- PaS$_{2}$O$_{8}$Cl [P$\bar{3}$m1]: r2SCAN nearest-neighbour S–O distance 1.42 Å, nearest-neighbour Pa–O distance 2.24 Å, nearest-neighbour Pa–Cl distance 2.77 Å
- Pb$_{2}$K$_{2}$RbF$_{7}$ [C2/m]: r2SCAN nearest-neighbour Pb–F distance 2.30 Å, nearest-neighbour K–F distance 2.54 Å, nearest-neighbour Rb–F distance 2.90 Å
- Be$_{2}$NpLiH$_{8}$ [P$\bar{3}$m1]: r2SCAN nearest-neighbour Be–H distance 1.40 Å, nearest-neighbour Li–H distance 1.88 Å, nearest-neighbour Np–H distance 2.25 Å
- IrRh$_{2}$O$_{6}$ [Pnnm]: r2SCAN nearest-neighbour Ir–O distance 1.93 Å, nearest-neighbour Rh–O distance 1.98 Å
- C12H13ClN2O4 [P-1]: r2SCAN+rVV10 nearest-neighbour H–O distance 0.97 Å, nearest-neighbour H–N distance 1.03 Å, nearest-neighbour C–H distance 1.08 Å, nearest-neighbour C–N distance 1.32 Å, nearest-neighbour C–O distance 1.34 Å, shortest C–C distance 1.37 Å
- BiSb3 [R-3m]: r2SCAN+rVV10 shortest Sb–Sb distance 2.91 Å, nearest-neighbour Bi–Sb distance 3.00 Å
- PbLaO$_{5}$N [Cm]: r2SCAN+rVV10 nearest-neighbour N–O distance 1.24 Å, nearest-neighbour La–O distance 2.28 Å, nearest-neighbour Pb–O distance 2.34 Å
- Ni$_{2}$TaTeSe$_{2}$ [P2$_{1}$/m]: r2SCAN+rVV10 nearest-neighbour Ni–Se distance 2.35 Å, nearest-neighbour Ni–Te distance 2.50 Å, nearest-neighbour Ta–Se distance 2.50 Å
- cubic Na$_{3}$Sb: r2SCAN+rVV10 shortest Na–Na distance 3.22 Å, nearest-neighbour Na–Sb distance 3.22 Å
- Y2Au3Zn [Fmmm]: r2SCAN nearest-neighbour Au–Zn distance 2.55 Å, nearest-neighbour Y–Au distance 3.13 Å
- Cs3AgCo2Cl8 [P-3m1]: r2SCAN+U+rVV10 nearest-neighbour Co–Cl distance 2.22 Å, nearest-neighbour Ag–Cl distance 2.71 Å, nearest-neighbour Cs–Cl distance 3.31 Å
- In2Sn [Fm-3m]: r2SCAN nearest-neighbour In–Sn distance 3.11 Å
- CuYBaTe$_{3}$ [P2$_{1}$/m]: r2SCAN+rVV10 nearest-neighbour Cu–Te distance 2.64 Å, nearest-neighbour Y–Te distance 3.01 Å, nearest-neighbour Ba–Te distance 3.45 Å
- InNaRb$_{2}$O$_{3}$ [Cmme]: r2SCAN nearest-neighbour In–O distance 2.04 Å, nearest-neighbour Na–O distance 2.36 Å, nearest-neighbour Rb–O distance 2.89 Å
- SnScTe$_{3}$ [P2$_{1}$/m]: r2SCAN+rVV10 nearest-neighbour Sc–Te distance 2.83 Å, nearest-neighbour Sn–Te distance 2.96 Å
- Ir$_{3}$Zr$_{2}$Ge [R$\bar{3}$m]: r2SCAN nearest-neighbour Ir–Ge distance 2.52 Å, nearest-neighbour Zr–Ir distance 2.92 Å